{"formula": "CsGeBr3", "sg": "#19", "xc": "r2SCAN+rVV10", "volume [Å³ per atom]": 35.0}
{"formula": "Pa2V", "sg": "#191", "xc": "DFT-r2SCAN", "volume [Å³ per atom]": 20.0}
{"formula": "Ca7N", "sg": "#166", "xc": "r2SCAN+rVV10", "volume [Å³ per atom]": 34.4}
{"formula": "TlCuCrF6", "sg": "#15", "xc": "r2SCAN+rVV10", "volume [Å³ per atom]": 14.5}